compound	symmetry	functional	result
ordered Ga$_{0.5}$Al$_{0.5}$	C2/m	r2SCAN meta-GGA	density of states within about 0.4 eV of the Fermi energy 0.373 states/eV per atom
ordered Mg$_{0.2}$Cd$_{0.8}$Se$_{0.6}$Te$_{0.4}$	Cm	PBE0@PBE	computed largest eigenvalue gap in the neighborhood of the Fermi level 2.259 eV; computed ε(lowest unoccupied) − ε(highest occupied) 2.259 eV